{"compound": "BeCd3Te4", "space_group": "#8", "method": "OFR2", "remark": "doubtful: it includes the strain energy of another functional's geometry", "energy of mixing ΔE_mix (reference states: CdTe and BeTe, both in space group P63mc) [meV/atom]": 47.09}